magnesium telluride (010) [Pmmn], 7.0 Å thick layer | HSE06 | ionization potential 6.11 eV
YSeF [P63/mmc], (11-20) surface, 3.9 Å film | vdW-DF2 | ionization potential 6.70 eV
InGa2N2As [P3m1], (11-20) surface, 5.3 Å film | optB88-vdW | ionization potential 5.00 eV
CaPb2Br6, Se_Br (next to 3 Pb) in a sheet, on 1 of 18 sublattice sites | r²SCAN | ionization potential 6.92 eV
SbBO3, P_Sb in a sheet, on 1 of 6 sublattice sites | LDA (remark: doubtful) | ionization potential 6.11 eV
In2Ga2S3Se3 (100) [C2], 4.8 Å thick layer | HSE06 | ionization potential 6.42 eV
silicon phosphide, 2D sheet | PBEsol | ionization potential 6.01 eV
RbLiGeF6 (11-20) [P312], 5.2 Å thick layer | HISS+SOC | ionization potential 11.64 eV
Ga3Al2P4Sb (010) [Imm2], 7.9 Å thick layer | r²SCAN | ionization potential 4.93 eV
Bi3PS3 [P21/m], (010) surface, 4.1 Å film | r²SCAN | ionization potential 5.32 eV
LaSeO3F (001) [P21/m], 13.4 Å thick layer | r²SCAN | ionization potential 5.59 eV
Ag2GaBS4 (100) [I-4], 11.0 Å thick layer | PBEsol | ionization potential 5.70 eV
PbSnTe2, thin (11-20)-oriented layer, t_film ≈ 9 Å, surface ∥ parent {110}_cubic, outermost Te → Se | PBEsol | ionization potential 4.59 eV
In4GaNAs4 (100) [I-4], 13.6 Å thick layer | r²SCAN | ionization potential 5.16 eV
Mg2CdS3 (010) [Fdd2], 18.1 Å thick layer | r²SCAN | ionization potential 6.60 eV
SnAs [R3m], sheet, 1 layer | PBEsol+D3 | ionization potential 5.39 eV
zirconium tetrafluoride [Ccce], 2D sheet, 2L | HSE06+D3 | ionization potential 11.53 eV
SrHgO2, thin (11-20)-oriented layer, around 12 Å in thickness | optB88-vdW | ionization potential 4.07 eV
Sr5Se4Te (100) [I4/m], 14.9 Å thick layer | PBEsol+D3(BJ) | ionization potential 4.20 eV
cobalt(III) chloride, 2D sheet | HSE06+SOC | ionization potential 8.21 eV
HfPt2S3Se3 [Cm], sheet, 3 layers | rVV10 (remark: doubtful) | ionization potential 5.68 eV
CuAlSSe (010) [Cc], 11.5 Å thick layer | HSE06 | ionization potential 6.26 eV
AgCd2AlSe4 (100) [I-42m], 9.0 Å thick layer | r2SCAN+D3(BJ)-ATM | ionization potential 6.06 eV
Na5InO4 (010) [Pmmn], 15.2 Å thick layer | HSE06 | ionization potential 4.44 eV
Mg2Cd3STe4 (11-20) [R3m], 6.7 Å thick layer | TM | ionization potential 5.50 eV
Li2BaSrSb2 (11-20) [P-3m1], 7.2 Å thick layer | TASK | ionization potential 3.38 eV
Mg2AgAlS4 (100) [I-42m], 8.5 Å thick layer | r²SCAN | ionization potential 6.48 eV
YAl3O6 (100) [C2/c], 9.6 Å thick layer | r²SCAN | ionization potential 5.14 eV
Ba4SnF10 [I4/m], (100) surface, 9.6 Å film | HSE06 | ionization potential 4.55 eV
Li2CdSiS4 [I-4], (100) surface, 14.0 Å film | HSE06 | ionization potential 6.38 eV
Na2LiPSe4 (100) [I-4], 14.2 Å thick layer | r²SCAN | ionization potential 5.81 eV
CsH2I (010) [Pmmn], 11.1 Å thick layer | PBEsol | ionization potential 5.15 eV